Relaxed structures from a DFT study of the etch step *AlBr2 + HBr(g) → *AlBr2-Br + H (on 1 Br) (HBr splitting its H-Br bond; once the site has reacted with 2 HBr) on bare amorphous Al2O3

They can include metastable forms, forms that only their symmetry keeps from distorting, and reference structures, such as a clean host or a free molecule. Many lattices were held, and may come from another functional. Learned potentials proposed many of the starting structures, and made any amorphous part.

A slab (36 Al, 3 Br, 9 H and 57 O atoms), relaxed in r2SCAN+rVV10 with the first 52 atoms held:
105
Lattice="10.3634 0 0 -0.0736 10.699 0 0 0 27.5" pbc="T T F"
H 0.559 4.656 6
H 9.607 0.713 6.199
H 5.632 10.403 6.731
O 0.467 5.129 6.829
O 9.748 10.666 6.761
H 9.216 6.821 7.071
O 5.081 10.394 7.52
H 5.85 3.325 7.611
H 1.074 0.032 7.696
O 8.667 6.339 7.703
O 9.895 2.857 7.856
O 7.309 9.059 7.923
O 7.394 1.112 8.008
O 5.21 2.731 8.013
O 2.407 3.369 8.13
Al 9.449 4.684 8.081
Al 1.776 5.05 8.104
O 2.843 6.349 8.106
Al 8.641 10.293 8.097
O 1.708 0.529 8.281
Al 1.059 2.227 8.485
Al 5.694 1.061 8.626
O 7.882 4.029 8.639
O 9.609 8.793 8.656
Al 8.473 2.212 8.85
Al 5.698 9.097 8.78
Al 8.071 7.672 8.858
O 3.776 9.044 9.201
Al 3.864 3.176 9.336
O 0.419 4.942 9.326
O 9.387 0.712 9.424
Al 3.141 7.388 9.432
O 4.031 1.361 9.509
O 6.329 7.542 9.528
Al 2.936 10.63 9.5
O 5.972 10.427 9.972
Al 6.879 4.149 10.114
O 0.801 2.328 10.245
O 5.134 4.168 10.174
Al 10.305 8.272 10.16
O 1.593 7.613 10.329
O 9.011 7.104 10.36
O 7.605 2.534 10.503
O 2.728 4.054 10.619
Al 0.226 0.58 10.739
O 4.096 6.629 10.674
Al 0.954 4.024 10.781
O 1.936 10.629 10.955
O 7.274 5.504 11.122
Al 5.875 6.843 11.183
O 9.971 9.604 11.252
Al 4.009 4.947 11.604
Al 5.886 10.133 11.659
Al 8.936 6.057 11.763
O 10.123 4.625 11.895
Al 8.078 1.857 12.005
Al 1.795 7.161 12.04
O 6.255 8.405 12.148
O 9.758 1.465 12.166
O 7.254 0.384 12.473
O 0.025 7.214 12.461
O 4.407 10.614 12.47
O 2.398 5.606 12.642
O 4.522 3.488 12.679
O 5.203 5.951 12.651
Al 2.482 10.407 12.754
O 2.4 8.538 12.91
Al 10.233 8.9 13.129
O 2.214 1.631 13.223
O 7.523 2.846 13.452
O 0.711 10.405 13.542
Al 0.47 1.427 13.579
O 8.557 5.585 13.57
Al 10.132 4.738 13.653
Al 3.424 2.682 13.837
Al 5.84 3.278 13.831
Al 6.857 8.388 13.812
O 8.529 8.996 13.791
Al 7.855 10.607 14.084
Al 4.828 0.106 14.235
O 10.278 3.057 14.214
Al 2.385 5.456 14.439
Al 5.042 6.107 14.36
O 4.947 1.849 14.51
O 6.267 9.923 14.582
O 3.232 10.117 14.622
Al 8.675 2.695 14.836
O 0.687 5.591 14.842
O 6.447 7.08 14.832
Al 2.541 8.497 14.821
O 3.042 3.969 14.884
O 6.026 4.677 14.892
O 3.478 6.81 14.852
O 8.874 1.009 14.965
O 0.792 8.174 14.954
Al 7.587 5.641 15.055
O 8.356 4.082 15.901
O 8.707 6.709 16.041
Al 0.154 6.913 15.977
H 9.006 4.289 16.6
H 8.338 7.36 16.655
Br 2.883 8.703 17.328
H 1.085 9.082 17.59
Br 9.868 9.258 17.715
Br 0.724 5.726 17.89

A slab (36 Al, 3 Br, 9 H and 57 O atoms), relaxed in r2SCAN+rVV10 with the first 52 atoms held:
105
Lattice="10.3634 0 0 -0.0736 10.699 0 0 0 27.5" pbc="T T F"
H 0.559 4.656 6
H 9.607 0.713 6.199
H 5.632 10.403 6.731
O 0.467 5.129 6.829
O 9.748 10.666 6.761
H 9.216 6.821 7.071
O 5.081 10.394 7.52
H 5.85 3.325 7.611
H 1.074 0.032 7.696
O 8.667 6.339 7.703
O 9.895 2.857 7.856
O 7.309 9.059 7.923
O 7.394 1.112 8.008
O 5.21 2.731 8.013
O 2.407 3.369 8.13
Al 9.449 4.684 8.081
Al 1.776 5.05 8.104
O 2.843 6.349 8.106
Al 8.641 10.293 8.097
O 1.708 0.529 8.281
Al 1.059 2.227 8.485
Al 5.694 1.061 8.626
O 7.882 4.029 8.639
O 9.609 8.793 8.656
Al 8.473 2.212 8.85
Al 5.698 9.097 8.78
Al 8.071 7.672 8.858
O 3.776 9.044 9.201
Al 3.864 3.176 9.336
O 0.419 4.942 9.326
O 9.387 0.712 9.424
Al 3.141 7.388 9.432
O 4.031 1.361 9.509
O 6.329 7.542 9.528
Al 2.936 10.63 9.5
O 5.972 10.427 9.972
Al 6.879 4.149 10.114
O 0.801 2.328 10.245
O 5.134 4.168 10.174
Al 10.305 8.272 10.16
O 1.593 7.613 10.329
O 9.011 7.104 10.36
O 7.605 2.534 10.503
O 2.728 4.054 10.619
Al 0.226 0.58 10.739
O 4.096 6.629 10.674
Al 0.954 4.024 10.781
O 1.936 10.629 10.955
O 7.274 5.504 11.122
Al 5.875 6.843 11.183
O 9.971 9.604 11.252
Al 4.009 4.947 11.604
Al 5.888 10.132 11.66
Al 8.938 6.059 11.767
O 10.124 4.617 11.903
Al 8.073 1.859 12.01
Al 1.786 7.163 12.041
O 6.261 8.404 12.142
O 9.755 1.468 12.165
O 7.245 0.39 12.487
O 0.017 7.221 12.462
O 4.403 10.605 12.465
O 2.398 5.608 12.633
O 4.533 3.491 12.677
O 5.201 5.953 12.651
Al 2.486 10.4 12.75
O 2.383 8.54 12.916
Al 10.226 8.909 13.137
O 2.233 1.637 13.188
Al 0.505 1.447 13.542
O 7.532 2.858 13.451
O 8.553 5.581 13.57
O 0.701 10.422 13.551
Al 10.11 4.707 13.662
Al 3.436 2.682 13.826
Al 5.848 3.279 13.829
Al 6.854 8.383 13.807
O 8.52 9.009 13.798
Al 7.82 10.608 14.114
Al 4.818 0.102 14.232
O 10.261 3.022 14.231
Al 2.381 5.45 14.425
Al 5.037 6.107 14.361
O 4.951 1.845 14.502
O 6.238 9.9 14.579
O 3.214 10.127 14.613
O 0.682 5.572 14.831
O 3.468 6.804 14.847
O 6.444 7.077 14.829
Al 2.53 8.503 14.835
Al 8.653 2.679 14.866
O 3.027 3.958 14.873
O 6.022 4.676 14.895
O 0.774 8.176 14.954
O 8.747 1.005 15.074
Al 7.583 5.644 15.056
O 8.362 4.098 15.899
O 8.706 6.724 16.03
Al 0.151 6.896 15.955
H 9.004 4.302 16.607
H 8.344 7.383 16.639
Br 2.871 8.7 17.311
H 0.999 9.127 17.597
Br 9.828 9.333 17.737
Br 0.693 5.751 17.894

A slab (36 Al, 3 Br, 9 H and 57 O atoms), relaxed in r2SCAN+rVV10 with the first 52 atoms held:
105
Lattice="10.3634 0 0 -0.0736 10.699 0 0 0 27.5" pbc="T T F"
H 0.559 4.656 6
H 9.607 0.713 6.199
H 5.632 10.403 6.731
O 0.467 5.129 6.829
O 9.748 10.666 6.761
H 9.216 6.821 7.071
O 5.081 10.394 7.52
H 5.85 3.325 7.611
H 1.074 0.032 7.696
O 8.667 6.339 7.703
O 9.895 2.857 7.856
O 7.309 9.059 7.923
O 7.394 1.112 8.008
O 5.21 2.731 8.013
O 2.407 3.369 8.13
Al 9.449 4.684 8.081
Al 1.776 5.05 8.104
O 2.843 6.349 8.106
Al 8.641 10.293 8.097
O 1.708 0.529 8.281
Al 1.059 2.227 8.485
Al 5.694 1.061 8.626
O 7.882 4.029 8.639
O 9.609 8.793 8.656
Al 8.473 2.212 8.85
Al 5.698 9.097 8.78
Al 8.071 7.672 8.858
O 3.776 9.044 9.201
Al 3.864 3.176 9.336
O 0.419 4.942 9.326
O 9.387 0.712 9.424
Al 3.141 7.388 9.432
O 4.031 1.361 9.509
O 6.329 7.542 9.528
Al 2.936 10.63 9.5
O 5.972 10.427 9.972
Al 6.879 4.149 10.114
O 0.801 2.328 10.245
O 5.134 4.168 10.174
Al 10.305 8.272 10.16
O 1.593 7.613 10.329
O 9.011 7.104 10.36
O 7.605 2.534 10.503
O 2.728 4.054 10.619
Al 0.226 0.58 10.739
O 4.096 6.629 10.674
Al 0.954 4.024 10.781
O 1.936 10.629 10.955
O 7.274 5.504 11.122
Al 5.875 6.843 11.183
O 9.971 9.604 11.252
Al 4.009 4.947 11.604
Al 5.887 10.133 11.661
Al 8.935 6.051 11.762
O 10.134 4.641 11.894
Al 8.086 1.849 11.999
Al 1.812 7.159 12.039
O 9.766 1.453 12.164
O 6.252 8.407 12.155
O 7.27 0.371 12.464
O 0.041 7.227 12.455
O 4.416 10.631 12.482
O 5.203 5.947 12.648
O 4.519 3.48 12.683
O 2.405 5.614 12.672
Al 2.493 10.417 12.746
O 2.472 8.539 12.868
Al 10.216 8.912 13.074
O 2.21 1.611 13.271
O 7.522 2.822 13.454
O 0.736 10.374 13.523
Al 0.445 1.396 13.614
O 8.559 5.582 13.561
Al 10.156 4.769 13.658
Al 5.84 3.269 13.834
Al 6.863 8.387 13.819
O 8.541 8.985 13.78
Al 3.416 2.692 13.854
Al 7.887 10.602 14.07
Al 4.847 0.111 14.247
O 10.303 3.079 14.189
Al 5.051 6.093 14.36
O 4.944 1.851 14.528
Al 2.368 5.478 14.487
O 6.299 9.939 14.59
Al 2.587 8.468 14.735
O 3.28 10.079 14.661
Al 8.708 2.699 14.807
O 6.458 7.072 14.828
O 8.993 1.006 14.87
O 3.062 3.994 14.894
O 6.036 4.668 14.889
O 0.671 5.618 14.87
O 3.504 6.824 14.877
O 0.886 8.146 14.963
Al 7.6 5.626 15.055
O 8.355 4.044 15.897
O 8.711 6.636 16.077
Al 0.156 6.989 16.061
H 9.017 4.266 16.579
H 8.338 7.295 16.684
Br 2.955 8.809 17.487
H 1.425 9.006 17.626
Br 9.843 9.029 17.586
Br 0.912 5.683 17.855

A slab (36 Al, 3 Br, 9 H and 57 O atoms), relaxed in r2SCAN+rVV10 with the first 52 atoms held:
105
Lattice="10.3634 0 0 -0.0736 10.699 0 0 0 27.5" pbc="T T F"
H 0.559 4.656 6
H 9.607 0.713 6.199
H 5.632 10.403 6.731
O 0.467 5.129 6.829
O 9.748 10.666 6.761
H 9.216 6.821 7.071
O 5.081 10.394 7.52
H 5.85 3.325 7.611
H 1.074 0.032 7.696
O 8.667 6.339 7.703
O 9.895 2.857 7.856
O 7.309 9.059 7.923
O 7.394 1.112 8.008
O 5.21 2.731 8.013
O 2.407 3.369 8.13
Al 9.449 4.684 8.081
Al 1.776 5.05 8.104
O 2.843 6.349 8.106
Al 8.641 10.293 8.097
O 1.708 0.529 8.281
Al 1.059 2.227 8.485
Al 5.694 1.061 8.626
O 7.882 4.029 8.639
O 9.609 8.793 8.656
Al 8.473 2.212 8.85
Al 5.698 9.097 8.78
Al 8.071 7.672 8.858
O 3.776 9.044 9.201
Al 3.864 3.176 9.336
O 0.419 4.942 9.326
O 9.387 0.712 9.424
Al 3.141 7.388 9.432
O 4.031 1.361 9.509
O 6.329 7.542 9.528
Al 2.936 10.63 9.5
O 5.972 10.427 9.972
Al 6.879 4.149 10.114
O 0.801 2.328 10.245
O 5.134 4.168 10.174
Al 10.305 8.272 10.16
O 1.593 7.613 10.329
O 9.011 7.104 10.36
O 7.605 2.534 10.503
O 2.728 4.054 10.619
Al 0.226 0.58 10.739
O 4.096 6.629 10.674
Al 0.954 4.024 10.781
O 1.936 10.629 10.955
O 7.274 5.504 11.122
Al 5.875 6.843 11.183
O 9.971 9.604 11.252
Al 4.009 4.947 11.604
Al 5.818 10.165 11.664
Al 8.919 6.034 11.766
O 10.194 4.715 11.888
Al 8.027 1.712 12.02
Al 1.823 7.206 12.078
O 6.245 8.43 12.138
O 9.762 1.385 12.184
O 7.136 0.332 12.433
O 0.065 7.332 12.526
O 5.217 5.938 12.621
O 4.352 10.561 12.608
O 4.508 3.48 12.714
O 2.437 5.644 12.668
Al 2.479 10.402 12.721
Al 10.073 9.038 12.937
O 2.526 8.533 12.987
O 2.219 1.505 13.34
O 7.539 2.796 13.46
Al 10.232 4.772 13.65
O 8.641 5.576 13.563
O 0.768 10.28 13.581
Al 0.409 1.328 13.669
Al 6.937 8.6 13.746
Al 5.867 3.276 13.846
Al 3.439 2.62 13.873
O 8.64 9.045 13.978
O -0.022 3.086 14.136
Al 5.207 6.177 14.318
Al 4.956 0.086 14.364
Al 2.51 5.428 14.455
O 4.971 1.851 14.557
O 6.619 7.168 14.688
Al 8.742 2.719 14.761
Al 2.744 8.415 14.815
O 6.442 10.007 14.773
O 2.998 3.887 14.917
O 6.122 4.726 14.851
O 0.803 5.611 14.851
O 3.633 6.759 14.901
O 9.175 1.049 14.962
O 3.591 9.889 15.046
Al 7.696 5.706 15.061
Al 8.179 10.295 15.185
O 1.273 8.125 15.655
O 8.42 4.079 15.871
O 8.903 6.724 16.032
Al 0.359 6.777 16.121
H 8.506 7.463 16.531
H 9.016 4.232 16.625
Br 8.364 9.633 17.39
H 6.406 7.741 17.805
Br 6.007 6.369 17.907
Br 0.727 5.711 18.12

A slab (36 Al, 3 Br, 9 H and 57 O atoms), relaxed in r2SCAN+rVV10 with the first 52 atoms held:
105
Lattice="10.3634 0 0 -0.0736 10.699 0 0 0 27.5" pbc="T T F"
H 0.559 4.656 6
H 9.607 0.713 6.199
H 5.632 10.403 6.731
O 0.467 5.129 6.829
O 9.748 10.666 6.761
H 9.216 6.821 7.071
O 5.081 10.394 7.52
H 5.85 3.325 7.611
H 1.074 0.032 7.696
O 8.667 6.339 7.703
O 9.895 2.857 7.856
O 7.309 9.059 7.923
O 7.394 1.112 8.008
O 5.21 2.731 8.013
O 2.407 3.369 8.13
Al 9.449 4.684 8.081
Al 1.776 5.05 8.104
O 2.843 6.349 8.106
Al 8.641 10.293 8.097
O 1.708 0.529 8.281
Al 1.059 2.227 8.485
Al 5.694 1.061 8.626
O 7.882 4.029 8.639
O 9.609 8.793 8.656
Al 8.473 2.212 8.85
Al 5.698 9.097 8.78
Al 8.071 7.672 8.858
O 3.776 9.044 9.201
Al 3.864 3.176 9.336
O 0.419 4.942 9.326
O 9.387 0.712 9.424
Al 3.141 7.388 9.432
O 4.031 1.361 9.509
O 6.329 7.542 9.528
Al 2.936 10.63 9.5
O 5.972 10.427 9.972
Al 6.879 4.149 10.114
O 0.801 2.328 10.245
O 5.134 4.168 10.174
Al 10.305 8.272 10.16
O 1.593 7.613 10.329
O 9.011 7.104 10.36
O 7.605 2.534 10.503
O 2.728 4.054 10.619
Al 0.226 0.58 10.739
O 4.096 6.629 10.674
Al 0.954 4.024 10.781
O 1.936 10.629 10.955
O 7.274 5.504 11.122
Al 5.875 6.843 11.183
O 9.971 9.604 11.252
Al 4.009 4.947 11.604
Al 5.889 10.132 11.66
Al 8.938 6.059 11.767
O 10.125 4.619 11.904
Al 8.074 1.859 12.009
Al 1.788 7.163 12.042
O 6.26 8.404 12.143
O 9.756 1.468 12.165
O 7.246 0.389 12.486
O 0.019 7.224 12.461
O 4.404 10.607 12.465
O 2.399 5.609 12.635
O 4.533 3.491 12.678
O 5.202 5.953 12.651
Al 2.487 10.401 12.749
O 2.393 8.54 12.912
Al 10.224 8.912 13.13
O 2.234 1.638 13.19
Al 0.506 1.447 13.543
O 7.533 2.856 13.452
O 0.704 10.421 13.546
O 8.553 5.584 13.57
Al 10.112 4.712 13.664
Al 3.436 2.684 13.829
Al 5.849 3.278 13.83
Al 6.854 8.382 13.808
O 8.521 9.008 13.799
Al 7.822 10.608 14.112
Al 4.818 0.103 14.231
O 10.264 3.025 14.228
Al 2.378 5.453 14.428
Al 5.038 6.104 14.361
O 4.95 1.846 14.504
O 6.239 9.901 14.579
O 3.215 10.129 14.614
O 0.679 5.583 14.831
O 3.472 6.805 14.845
O 6.445 7.076 14.832
Al 2.54 8.5 14.827
Al 8.657 2.679 14.864
O 3.028 3.963 14.874
O 6.024 4.674 14.896
O 0.789 8.177 14.957
O 8.756 1.003 15.068
Al 7.585 5.643 15.057
O 8.365 4.096 15.899
O 8.707 6.718 16.039
Al 0.154 6.909 15.969
H 9.016 4.301 16.599
H 8.339 7.364 16.659
Br 2.914 8.692 17.314
H 1.084 9.087 17.602
Br 9.889 9.265 17.737
Br 0.725 5.718 17.879

A slab (36 Al, 2 Br, 8 H and 57 O atoms), relaxed in r2SCAN+rVV10 with the first 52 atoms held:
103
Lattice="10.3634 0 0 -0.0736 10.699 0 0 0 27.5" pbc="T T F"
H 0.559 4.656 6
H 9.607 0.713 6.199
H 5.632 10.403 6.731
O 0.467 5.129 6.829
O 9.748 10.666 6.761
H 9.216 6.821 7.071
O 5.081 10.394 7.52
H 5.85 3.325 7.611
H 1.074 0.032 7.696
O 8.667 6.339 7.703
O 9.895 2.857 7.856
O 7.309 9.059 7.923
O 7.394 1.112 8.008
O 5.21 2.731 8.013
O 2.407 3.369 8.13
Al 9.449 4.684 8.081
Al 1.776 5.05 8.104
O 2.843 6.349 8.106
Al 8.641 10.293 8.097
O 1.708 0.529 8.281
Al 1.059 2.227 8.485
Al 5.694 1.061 8.626
O 7.882 4.029 8.639
O 9.609 8.793 8.656
Al 8.473 2.212 8.85
Al 5.698 9.097 8.78
Al 8.071 7.672 8.858
O 3.776 9.044 9.201
Al 3.864 3.176 9.336
O 0.419 4.942 9.326
O 9.387 0.712 9.424
Al 3.141 7.388 9.432
O 4.031 1.361 9.509
O 6.329 7.542 9.528
Al 2.936 10.63 9.5
O 5.972 10.427 9.972
Al 6.879 4.149 10.114
O 0.801 2.328 10.245
O 5.134 4.168 10.174
Al 10.305 8.272 10.16
O 1.593 7.613 10.329
O 9.011 7.104 10.36
O 7.605 2.534 10.503
O 2.728 4.054 10.619
Al 0.226 0.58 10.739
O 4.096 6.629 10.674
Al 0.954 4.024 10.781
O 1.936 10.629 10.955
O 7.274 5.504 11.122
Al 5.875 6.843 11.183
O 9.971 9.604 11.252
Al 4.009 4.947 11.604
Al 5.82 10.163 11.665
Al 8.921 6.035 11.76
O 10.192 4.714 11.885
Al 8.025 1.712 12.02
Al 1.819 7.205 12.078
O 6.244 8.426 12.147
O 9.76 1.385 12.182
O 7.134 0.334 12.434
O 0.061 7.33 12.522
O 5.219 5.937 12.622
O 4.353 10.56 12.608
O 4.505 3.484 12.721
O 2.433 5.645 12.672
Al 2.48 10.4 12.726
Al 10.067 9.036 12.937
O 2.524 8.53 12.987
O 2.215 1.504 13.342
O 7.533 2.801 13.461
Al 10.229 4.769 13.646
O 8.64 5.582 13.551
O 0.764 10.275 13.58
Al 0.405 1.322 13.669
Al 6.928 8.596 13.761
Al 3.432 2.621 13.877
Al 5.861 3.276 13.856
O 8.635 9.033 13.98
O 10.338 3.085 14.132
Al 5.195 6.176 14.316
Al 4.954 0.086 14.366
Al 2.497 5.431 14.462
O 4.965 1.851 14.56
O 6.604 7.163 14.713
Al 8.741 2.713 14.757
Al 2.729 8.416 14.815
O 6.441 10.008 14.778
O 9.173 1.044 14.947
O 2.989 3.89 14.918
O 6.115 4.731 14.866
O 0.786 5.613 14.852
O 3.626 6.758 14.909
Al 7.698 5.702 15.037
O 3.575 9.894 15.032
Al 8.186 10.286 15.198
O 1.257 8.116 15.651
O 8.422 4.081 15.86
O 8.866 6.707 16.062
Al 0.335 6.776 16.127
H 8.475 7.482 16.515
H 9.028 4.235 16.605
Br 8.423 9.623 17.38
Br 0.729 5.685 18.106
